Calculations on the gas-phase dissociative ionization e⁻ + BCl2I → BCl2⁺ + I + 2 e⁻ with PBE0-D3(BJ)//ωB97X-D3(BJ) (remark: not checked against measurements) yield a thermochemical threshold energy at 0 K of 10.85 eV.
Calculations on gaseous Ir(Me-amd)(C2H4)2⁺ (cation of: (N,N'-dimethylacetamidinato)bis(ethylene)iridium) with ωB97M-V//ωB97X-D3(BJ) yield a ground-state spin multiplicity of 2.
With HSE06 on r²SCAN geometries, we obtain for an O atom (bonded to 1 In and 3 Zn; 2.84 Å from the defect) at interstitial H (charge -1; as a hydroxyl; nearest metals Zn at 2.3 Å, Zn at 2.3 Å, Zn at 2.5 Å, In at 2.6 Å and Ga at 2.7 Å) in amorphous In-Ga-Zn-O (In:Ga:Zn = 5:1:6) (remark: such values missed their lab check; a learned potential made the glass; it may ionize in a larger cell; metals trap two of the electrons, and in HSE06 such forms are almost never as stable as charge +1; includes a lasting rearrangement of the glass; the sign means little, as η is near 1) a quadrupole coupling C_Q of ¹⁷O of -2.06 MHz.
Calculations on gaseous Sn(hmds) (name: (bis(trimethylsilyl)amido)tin) with ωB97M-V without VV10//ωB97X-D3(BJ) yield a dipole moment of 0.00 D.
With rev-vdW-DF2, we obtain for an ordered monolayer of the alkyne C8H6 (R-C≡CH → RCC* + ½ H2, R = phenyl) on bare W(110) (4.72 molecules per nm², 2 per cell) (remark: this kind of calculation missed its lab check; such tilts were far too large) a mean tilt of the tails from the surface normal of 10 degrees.
With r²SCAN+rVV10, we obtain for a 6-atom zinc nucleus on the surface of monolayer WSe2 (lowest heaped or upright form) a shortest Zn-Zn distance within the cluster of 2.56 Å, a shortest distance to a surface Se atom of 3.06 Å, a net Bader charge on the cluster of 0.26 e, a net Hirshfeld spin moment on the cluster of 0.0 μB and an adhesion energy against the free cluster frozen in this shape (positive if bound) of 1.14 eV.
Calculations on fluorine incorporated in place of oxygen in an amorphous In-Zn-O network (In-to-Zn ratio of 1 to 2) (at an O site originally bonded to Zn at 1.93 Å, Zn at 2.07 Å, Zn at 2.07 Å, Zn at 2.15 Å, Zn at 2.16 Å) with r2SCAN (remark: a learned potential made the glass; not checked against measurements; one site in one model) yield a reaction energy of filling the O vacancy (negative if favourable) (from ½F2, charge 0 when empty and +1 when filled, Fermi level at the conduction band minimum) of -4.80 eV and a reaction energy of filling the O vacancy (negative if favourable) (from ½F2, charge +2 when empty and +1 when filled, Fermi level at the conduction band minimum) of -3.15 eV.
Calculations on the gas-phase dissociative electron attachment e⁻ + F2 → F⁻ + F (parent molecule: fluorine) with PBE0-D3(BJ)//ωB97X-D3(BJ) (remark: not checked against measurements) yield a thermochemical threshold energy at 0 K of -1.78 eV.
Calculations on an O atom (bonded to 2 In and 1 Ga; 3.35 Å from the defect) at an O vacancy (charge 0; the missing O was bonded to 1 In, 1 Ga and 1 Zn; nearest metals Ga at 1.5 Å, Zn at 1.7 Å, In at 2.3 Å, Zn at 3.0 Å and Zn at 3.2 Å) in InGaZnO4 in a low-density amorphous state at 5.24 g/cm³ with HSE06 on r²SCAN geometries (remark: such values missed their lab check; a learned potential made the glass; the structure isn't a minimum in HSE06) yield a quadrupole coupling C_Q of ¹⁷O of 3.41 MHz.
With PBEsol, we obtain for Sm-doped m-Hf0.5Zr0.5O2 (P21/c), 6.25 cat% Sm, with 1.56% compensating O vacancies (stress-free, one quasi-random Hf15Zr15Sm2O63 cell) (remark: not checked against measurements) an energy relative to the polar Pca21 phase of -40.4 meV per formula unit.
Calculations on the isolated neutral S–Co diatomic system (lowest electronic state found, spin-unrestricted) with scalar-relativistic LDA (remark: unlike r2SCAN's) yield a net number of unpaired spins (1.2 Å apart) of 1, a net number of unpaired spins (1.3 Å apart) of 1 and a net number of unpaired spins (1.4 Å apart) of 1.
Calculations on O interstitial in an amorphous SiO2 stack between TiN(001) electrodes with 1.7 nm⁻² excess O (1.8 Å from the electrode's outer plane at interface 2, 8.6×10¹³ per cm²) with PBEsol (remark: one site in one model; not checked against measurements) yield a formation energy at the electrode's Fermi level (against O2 molecules) of -3.86 eV.